Simulation summary

formula & space group & method & alloy formation enthalpy from the I-42d parent compounds MgZrNi2Bi2 and MgTiNi2Bi2 [meV per atom] \\
\hline
tetragonal Mg2ZrTiNi4Bi4 & No. 82 & hybrid DFT (HSE06) & 3.382 \\